First-principles data

DFT-PBEsol gives the CoFe2Ni3(11-20) surface (No. 164) (7.4-Å-thick slab) a magnetic moment per atom of 1.51 μB per atom.